Simulation summary

* monoclinic HfSnS4 (Pc): TPSS (remark: doubtful: it includes the strain energy of another functional's geometry) formation energy -0.9 eV per atom
* Mn2ZnAl (P4/mmm): PET-OMat-S (machine-learned potential) bulk modulus 103 GPa
* trigonal Ga2NP (P3m1), carbon at the nitrogen position (CN), 1 in 9: PET-OMat-S (machine-learned potential) substitution energy 1.6 eV
* 2H-SiGe: PBEsol bulk modulus 81 GPa
* alpha-Si3N4 (P31c), neutral Si vacancy (site 2 of 2), 28-atom cell: PBE (remark: doubtful: the cell, or its vacuum, may be too small for this result) mean outward shift of the defect site's first shell of neighbours 0.362 Å, largest shift of a host atom 0.841 Å
* monoclinic Sc2Sb2S3Te3 (Cm), ultrathin sheet, 1 layer: PBE+D3(BJ) cleavage energy 0.4 J/m²
* rhombohedral InCu3O2 (R-3m): r2SCAN density of states within about 0.4 eV of the Fermi level 0.090 states/eV per atom
* trigonal Nb4S3Se5 (P3m1), bromine at the selenium position (BrSe) (site 5 of 5), 1 in 15: LDA (remark: doubtful) density of states within about 0.4 eV of the Fermi level 0.686 states/eV per atom
* tetragonal CuO(101) slab (P4_2/mmc), 10.2 Å film: SevenNet-l3i5 (machine-learned potential) surface energy 0.6 J/m²
* tetragonal Ti2NbN3(110) slab (I4/mmm), 8.6 Å film: PET-OMAD-S (machine-learned potential) surface energy 1.1 J/m²
* trigonal HfTiSn2S8 (P3m1), gallium at the tin position (GaSn) (site 1 of 2), 1 in 6: PBE+D3(BJ) (remark: doubtful) net spin moment of the cell 0.105 μB, largest spin moment on one atom 0.014 μB
* MgGeN2 (P3m1), neutral Mg vacancy, 36-atom cell: PBEsol (remark: doubtful) net spin moment of the cell 2 μB
* SrSi2 (P4332), (001) surface, 4.9 Å film: PET-OMAD-S+D3(BJ) (machine-learned potential) surface energy 1.1 J/m²
* trigonal K2PtC2 (P-3m1), gold at the platinum position (AuPt), under +2% of biaxial strain in the (0001) plane, 25% Au: PBE calculated gap between filled and empty levels 0.000 eV
* Si2N2O, (110)-oriented film, about 9 Å thick, with P for the outermost N: HSE06@PBE calculated smallest direct gap 2.948 eV
* rutile SnO2(100) slab (P4_2/mnm), 12.0 Å film: PBE+D3(BJ) electron affinity 6.7 eV [lab value: SnO2 (P42/mnm): electron affinity = 4.8 eV]
* monoclinic Nb2W3S5Se5 (Cm), ultrathin sheet, 1 layer: r2SCAN (remark: doubtful) ionization potential 5.7 eV
* PbBr2 (P-3m1): MACE-MPA-0 (machine-learned potential) (remark: doubtful: it includes the strain energy of another functional's geometry) formation energy -1.1 eV per atom [lab value: PbBr2 (orthorhombic, Pnma): formation enthalpy = -278.7 kJ/mol (298 K)]
* rhombohedral K2ClI(11-20) slab (R-3m), 11.4 Å film: WC surface energy 0.2 J/m²
* monoclinic BeZn3O4 (Cm): PBE shear modulus (Hill average) 48.71 GPa, Young's modulus (Hill average) 130.7 GPa
* trigonal Cd12S9Te2Se (P31m): PBEsol energy of mixing from Cd4S3Se and Cd4S3Te in the P3m1 structure -0.191 meV/atom
* chalcopyrite CuGaSe2 (I-42d), (110) surface, 6.0 Å film: PBE electron affinity 4.5 eV [lab value: CuGaSe2 (I-42d): electron affinity = 4 eV]
* SiGe3P4Br4 (C2): rev-vdW-DF2 formation energy 0.0 eV per atom
* GeSb2Te4 (R-3m), Si substituting for Sb, 1 in 8: r2SCAN density of states within about 0.4 eV of the Fermi level 0.386 states/eV per atom
* GeCrTe3, ultrathin sheet: PBE calculated widest gap near the Fermi level 0.226 eV, calculated gap between filled and empty levels 0.226 eV
* orthorhombic FeCoPt2 (Pmmm): PBEsol density of states within about 0.2 eV of the Fermi level 1.019 states/eV per atom, mean Fermi velocity 3.060 10⁵ m/s, spin polarisation near the Fermi level -59.54 %, shear modulus (Hill average) 108.4 GPa, Young's modulus (Hill average) 282.4 GPa, largest spin moment on one atom 2.918 μB
* WZrSb2Cl2 (P-6m2), Se substituting for Cl, 12.5% Se: rev-vdW-DF2 (remark: doubtful: the cells may differ in a second way, such as a distortion that only some of them made, so their differences needn't come from the stated change) density of states within about 0.4 eV of the Fermi level 0.464 states/eV per atom
* rhombohedral InGa2AlO6 (R3): MACE-MPA-0 (machine-learned potential) elastic Debye temperature 564.8 K
* CaCl2-type GeO2 (Pnnm), N substituting for O, under -1% of biaxial strain in the (100) plane, 1 in 16: HSEsol (remark: doubtful) calculated widest gap near the Fermi level 2.818 eV [lab value: undoped GeO2 (rutile, P42/mnm): band gap = 4.68 eV]
* maldonite (Au2Bi), neutral gold vacancy (VAu), 24-atom cell, Bi-rich: PBE (remark: doubtful) formation energy 0.6 eV
* Mn2RuGe (F-43m): rev-vdW-DF2 (remark: doubtful) net magnetic moment 0.5 μB per atom
* SbGaSe2Te (R3m), sheet, 3 layers: PBE+D3(BJ) density of states at the Fermi level 0.134 states/eV per atom